Task: estimate the PBEsol+DMFT at 600 K result for the lithium tin vanadium oxide Li2SnV2O6 (Pnma) (double counting: following, bands: pbesol, kelvin: 600).
Answer: relative DMFT spectral weight of the magnetic ions at the poorer gap edge (taken as 0 for no gap or a gap set by a wide band) 87 %

Q: What does r²SCAN+U give for the molybdenum oxide Mo2O3 (Ia-3)?
A: The mass density is 6.41 g/cm3 and the decomposition energy ΔEd (compound minus competing phases) is 86 meV/atom.